[HSE06+rVV10 on r2SCAN+rVV10 geometries] one V atom on free-standing monolayer 1H-MoS2 with two neighbouring empty S columns (remark: not checked against measurements; a trap on the path costs more to leave; assumes that the spin changes freely; leaving the opening costs more): through-sheet diffusion barrier from where the atom lands = 1.21 eV
[PBEsol on rescaled r2SCAN geometries] hexagonal ruthenium metal (Ru) (P63/mmc), freestanding 2.99 nm thick membrane with (0001) surface orientation, made, 14 atomic layers thick, top surface covered by an ordered oxygen overlayer at 7.9 atoms nm⁻², T = 300 K, current ∥ [11-20] (remark: not checked against measurements; a slightly lower magnetic state may exist): width-normalized ballistic conductance at ΔEF = -0.2 eV = 49.0 G₀/nm, width-normalized ballistic conductance at ΔEF = -0.1 eV = 49.1 G₀/nm, width-normalized ballistic conductance at ΔEF = +0.1 eV = 50.8 G₀/nm, width-normalized ballistic conductance at ΔEF = +0.2 eV = 51.6 G₀/nm
[r2SCAN+rVV10] a free-standing (001) film of 6 cation layers cut from α-PbO2-type (Pbcn) TiO2, indexed on a 4.5 × 5.5 × 4.9 Å cell, bare (remark: not checked against measurements): average cation Bader charge in cation layer 1 from the surface (averaged over both surfaces) = 2.29 e, average cation Bader charge in cation layer 2 from the surface (averaged over both surfaces) = 2.34 e, average cation Bader charge in cation layer 3 from the surface (averaged over both surfaces) = 2.35 e
[LC-ωPBE-D3(BJ)/SMD//B3LYP-D4] aqueous cleavage of the Si-O bond of SiF2-O in the ring SiF2O(SiH2O)2 (a cluster model of strained SiO2) by water, extra explicit H2O: 3, medium: pure water, mechanism: associative (remark: this method missed its lab check): Δ‡G at 25 °C (greatest increase from the reactants or any preceding local minimum) = 37.0 kJ mol⁻¹, log10 of the per-bond transition state theory rate in s⁻¹ at 25 °C in pure H2O = 6.3